crystal  symmetry  functional  reflectivity at 450 nm [%]  reflectivity at 550 nm [%]  reflectivity at 633 nm [%]  reflectivity at 650 nm [%]
SrFeGa3  Pm-3m  r2SCAN  58  51  57  57
Ni9Cu2Zn  P4/mmm  r2SCAN  59  64  67  67